DFT results

NiGeO3 (C2/c, No. 15); Boltzmann equation in the hybrid HSE06; relative coherence contribution to the lattice thermal conductivity at 300 K (BTE, HSE06): 3.57 %; mean relative phonon linewidth at 300 K (HSE06): 1.3 %